Calculated properties

| Formula | Symmetry | Method | Remark | Enthalpy of mixing ΔH_mix from the Cmmm end members WAlS4 and WAlSe4 [meV/atom] |
|---|---|---|---|---|
| WAlSeS3 | Amm2, orthorhombic | SevenNet-l3i5 (machine-learned potential) | doubtful: the cell and its end members may not have kept one structure | 20.74 |